First-principles data

gas-phase ligand-exchange reaction BBr3 + SiH2Cl2 → BHBr2 + SiHBrCl2; ωB97X-D3(BJ); B-H distance (new bond, first product) 1.19 Å; Mayer bond order (MBO) of the newly formed B–H bond in the first product 0.99; Hirshfeld atomic charge of boron in product 1 0.12 e; d(Si–Br) of the new bond in the second product 2.19 Å; MBO of the newly formed Si–Br bond in product 2 1.21; Hirshfeld charge of the silicon atom in the second product 0.33 e